Simulation summary

Compound, Space group, Case, Method, Remark, Quadrupole coupling eQVzz/h of ²⁵Mg [MHz], Net spin on the atom (in its Voronoi cell) [electrons]
MgO, Fm-3m, "F on O's site next to a vacancy of Mg, charge 0, spin 1/2, about C4v symmetry, nucleus: Mg with 6 O at 2.01 to 2.23 Å, 2.23 Å from the atom with the most spin", DD-PBE0 on HSE06 geometries, "HSE06, which gave the structure, may spread the hole too far", 6.86, 0.010